Formula & Space group & Functional & V/N [Å3/atom] \\
\hline
TiTc2O6 & No. 162 & HSE06 & 10.4 \\